r²SCAN run on interfacial N dangling bond backed by two Ga and one Al, with F added, in SiO2 on the polar faces of Al0.25Ga0.75N, 1.1 Å into the Al0.25Ga0.75N from interface 2, the N face, (000-1), of Al0.25Ga0.75N against SiO2 (remark: one site in one model; the site was built around H, so may be tight; a lower structure may be missing; the passivant doesn't stay bonded at the defect; the defect moves or rebonds away from this site; not checked against measurements) finished: binding energy (positive if bound) relative to interstitial F 4.8 Å into the Al0.25Ga0.75N (Fermi level at mid-gap of Al0.25Ga0.75N) = 0.83 eV, binding energy (positive if bound) relative to interstitial F 4.8 Å into the Al0.25Ga0.75N (Fermi level at the CBM of Al0.25Ga0.75N) = 0.43 eV